Compound	Symmetry	Method	Magnetic moment [Bohr magnetons per atom]
RbK3Cl5	C2/m, No. 12	r2SCAN+rVV10	0.00